First-principles data

Compound & System & Functional & Remark & Common logarithm of the reaction frequency per free site in s⁻¹ at 25 °C, gas supplied at 1 Torr & Common logarithm of the reaction frequency per free site in s⁻¹ at 250 °C, gas supplied at 1 Torr & Common logarithm of the reaction frequency per free site in s⁻¹ at 600 °C, gas supplied at 1 Torr \\
\hline
Si(100)(2×1)-I, one I atop each dimer atom & etch step (*Si)2(*SiI)SiI + I2(g) → (*Si)2SiI2 + *SiI2 (I2 breaking the Si-Si dimer bond), in-plane supercell area: 1.18 nm2 & transition-state theory on RPBE//r²SCAN+rVV10 & r2SCAN+rVV10 missed its lab check on barriers; a lower path may exist; includes the strain of a crowded layer & -65.5 & -36.5 & -21.0 \\